DFT results

When the loss of one H atom from adsorbed BH₃ to the Rh(211) surface, leaving BH₂* and H*, at a chlorine precoverage of 5.6 atoms per nm² (1.07 nm² of surface per periodic cell) is calculated with rev-vdW-DF2, the B-H bond length in the transition state (breaking bond) is 2.07 Å, the transition-state imaginary-mode wavenumber with immobile slab atoms, sign dropped is 213 cm-1, the net charge on the adsorbate at the saddle point (Bader partitioning) is 0.14 e and the zero-point energy correction to the forward activation energy is 0.00 eV.